First-principles data

monoclinic Bi$_{15}$MoSb$_{16}$Te$_{48}$ (space group Cm)
functional: r²SCAN+rVV10
remark: the magnetic order is undecided
largest site-resolved magnetic moment: 2.17 μ_B
saturation magnetisation μ_0M_s: 0.01 T
magnetic energy difference ΔE = E$_{other}$ − E$_{FM}$ (lowest-energy other order): -1 meV per magnetic atom

tetragonal Cd$_{2}$ZnBeTe$_{4}$ (space group I$\bar{4}$), (110) face
functional: r²SCAN
surface energy per unit area: 0.31 J/m2

trigonal NaIn$_{7}$Sb$_{7}$ (space group P$\bar{3}$m1)
functional: r²SCAN+rVV10, harmonic
softest optical mode frequency at the Γ point (r2SCAN, negative for an unstable mode): 10 cm⁻¹
frequency of the top phonon branch at Γ at the r2SCAN level, ignoring LO-TO splitting: 186 cm⁻¹
DFT (r2SCAN) frequency of the lowest-lying period-doubling lattice mode (imaginary taken as negative): 5 cm⁻¹
max. imag. phonon freq. (r2SCAN, listed as negative, 0 if none): 0 cm⁻¹
ω$_{max}$ (r2SCAN): 197 cm⁻¹
first moment of the normalized r2SCAN phonon density of states: 116 cm⁻¹

triclinic Zr$_{5}$Ti$_{4}$N$_{10}$ (space group P$\bar{1}$)
functional: r²SCAN
density: 6.06 g/cm³
decomposition energy ΔE$_{d}$ (compound minus competing phases): 33 meV atom⁻¹
cohesive energy per atom: 6.86 eV per atom
N(E$_{F}$): 0.29 per eV per atom